First-principles data

According to r2SCAN, the bound O–vacancy pair, with the vacancy on the Si site, in vanadium disilicide (space group P6_222) (remark: not checked against measurements) has a log10 of the vacancies per host atom needed to trap half of the O (100 °C) of -27.4, a log10 of the vacancies per host atom needed to trap half of the O (400 °C) of -15.3 and a log10 of the vacancies per host atom needed to trap half of the O (800 °C) of -9.6.